Within PET-OMat-S (machine-learned potential), a neutral Ag vacancy in YAgS2 in C2/m (32-atom cell, from the pure elements) is found to have a formation energy of 0.51 eV.